Computed values

cubic Laves phase ZrMn2 (NSP calculation) was studied in AM05, where its electronic DOS in a window of about ±0.2 eV centered on the Fermi energy equals 1.818 states/eV per atom. Sn2SiGeS4Se4 (C2) was studied in HSE06@PBE, where its calculated VBM–CBM gap equals 2.71 eV. Ba2SrTi3O9 (Pm) was studied in AM05, where its calculated VBM–CBM gap equals 2.24 eV. Within GGA-PBEsol, a two-dimensional structure of W3S4Se2 (uniaxially strained by +3% along a shortest lattice vector, transverse dimensions unchanged) (remark: doubtful) is found to have an IP of 5.31 eV. CuFe2O4 (Fd-3m) was studied in GGA-PBEsol, where its net magnetic moment μ equals 0.43 μB/atom. Experiment gives it a saturation moment per atom of 0.186 μB (spinel, 0 K). lead titanate (PbTiO3) (R3m) was studied in GW (G₀W₀@PBE) (remark: doubtful: the step to a band edge, which was taken from another method's bands, may not hold here), where its calculated smallest direct gap equals 3.742 eV. Er2CuAl3 (R-3m) was studied in GGA-PBEsol, where its electronic DOS in a window of about ±0.2 eV centered on the Fermi energy equals 4.925 states/eV per atom, its DOS spin polarization near E_F equals -89.45 % and its maximum local spin moment equals 2.463 μB. Within GGA-PBE, GeSiO4 (Fmmm) (at p = 6 GPa) is found to have a length of lattice vector b of 12.71 Å, a c-axis length of 13.29 Å and a density ρ of 2.383 g cm⁻³.